Computed values

According to r2SCAN+rVV10, NMe3 adsorbed on Si(100)-(2×1), with one Cl on each dimer atom (intact molecule, surface coverage 0.85 nm^-2) has a shortest nonbonded distance from adsorbate N to surface Cl of 3.09 Å.